When CoGa3 intermetallic (space group P4_2/mnm) (at T = 600 K) is calculated with r2SCAN (remark: metallic, and in good metals electrons carry most of the heat; by r2SCAN, their part is 10 W/(m K) at 300 K; the lattice part leaves out scattering by electrons, so may be too high), the lattice thermal conductivity (κl) along [100] is 1.3 W/m·K, the b-axis lattice thermal conductivity is 1.3 W/m·K and the κL along c is 0.87 W/m·K.
We ran r2SCAN+rVV10 on Pb2HgO2I2 (space group C2/m) (at T = 300 K) and found that its lattice thermal conductivity (κl) along [100] is 1.9 W/m·K, its b-axis lattice thermal conductivity is 1.6 W/m·K and its κL along c is 1.0 W/m·K.
When calcium manganese rhodium oxide (Ca2MnRhO6) (space group P2_1/m) (at T = 600 K) is calculated with r2SCAN+U, the lattice thermal conductivity (κl) along [100] is 3.3 W/m·K, the b-axis lattice thermal conductivity is 3.8 W/m·K and the κL along c is 3.5 W/m·K.
We ran r2SCAN on indium iridium oxide (InIrO4) (space group P2_1/c) (at T = 600 K) and found that its lattice thermal conductivity (κl) along [100] is 6.8 W/m·K, its b-axis lattice thermal conductivity is 6.6 W/m·K and its κL along c is 7.9 W/m·K.
When K2GeSe3 (space group P-1) (at T = 300 K) is calculated with r2SCAN+rVV10, the phonon thermal conductivity (κph) is 0.66 W/m·K, the lattice contribution to thermal conductivity in the isotopically pure limit is 0.67 W/m·K, the lattice thermal conductivity of a polycrystal with 100 nm grains is 0.57 W/m·K, the lattice component of thermal diffusivity is 0.51 mm²/s, the isochoric heat capacity Cv is 1.29 MJ/(m³ K) and the heat-capacity-weighted anharmonic linewidth (% of frequency) is 5.2.
We ran r2SCAN on BaTaF7 (space group Pa-3) (at 300 K) and found that its phonon thermal conductivity (κph) is 0.87 W/m·K, its lattice contribution to thermal conductivity in the isotopically pure limit is 0.87 W/m·K, its lattice thermal conductivity of a polycrystal with 100 nm grains is 0.80 W/m·K, its lattice component of thermal diffusivity is 0.34 mm²/s, its isochoric heat capacity Cv is 2.55 MJ/(m³ K) and its heat-capacity-weighted anharmonic linewidth (% of frequency) is 4.1.
We ran r2SCAN+U+rVV10 on manganese tin oxide (Mn5SnO12) (space group C2/m) (at T = 300 K) and found that its lattice thermal conductivity (κl) along [100] is 64 W/m·K, its b-axis lattice thermal conductivity is 58 W/m·K and its κL along c is 3.5 W/m·K.
We ran r2SCAN on BaSbAsO6 (space group P312) (at T = 300 K) and found that its lattice thermal conductivity (κl) along [100] is 9.9 W/m·K, its b-axis lattice thermal conductivity is 9.9 W/m·K and its κL along c is 4.5 W/m·K.
When magnesium nickel oxide (MgNiO2) (space group I4_1/amd) (at T = 600 K) is calculated with r2SCAN+U, the phonon thermal conductivity (κph) is 16 W/m·K, the lattice contribution to thermal conductivity in the isotopically pure limit is 16 W/m·K, the lattice thermal conductivity of a polycrystal with 100 nm grains is 7.7 W/m·K, the lattice component of thermal diffusivity is 3.8 mm²/s, the isochoric heat capacity Cv is 4.21 MJ/(m³ K) and the heat-capacity-weighted anharmonic linewidth (% of frequency) is 2.6.
When SrFeTeO6 (space group C2) (at T = 300 K) is calculated with r2SCAN+U, the lattice thermal conductivity (κl) along [100] is 7.5 W/m·K, the b-axis lattice thermal conductivity is 7.2 W/m·K and the κL along c is 4.2 W/m·K.
When smithsonite (zinc(II) carbonate) (space group R-3c) (at T = 600 K) is calculated with r2SCAN, the phonon thermal conductivity (κph) is 2.9 W/m·K, the lattice contribution to thermal conductivity in the isotopically pure limit is 2.9 W/m·K, the lattice thermal conductivity of a polycrystal with 100 nm grains is 2.5 W/m·K, the lattice component of thermal diffusivity is 0.78 mm²/s, the isochoric heat capacity Cv is 3.67 MJ/(m³ K) and the heat-capacity-weighted anharmonic linewidth (% of frequency) is 4.6.
When magnesium vanadium oxide (MgVO2) (space group R-3m) (at T = 600 K) is calculated with r2SCAN+U, the lattice thermal conductivity (κl) along [100] is 12 W/m·K, the b-axis lattice thermal conductivity is 12 W/m·K and the κL along c is 14 W/m·K.